DFT results

According to optB88-vdW, the (110) surface of Pd5Ag in P4/mmm, no. 123 (t_film = 11.7 Å) has an E_vac − E_F of 5.18 eV.
According to r2SCAN, Va_Si[0] (next to 8 Nb and 2 Si) in Nb4VSi3 in C2/c, no. 15 (supercell size: 32 atoms, reference: pure elements) has a formation energy E_f of 3.14 eV.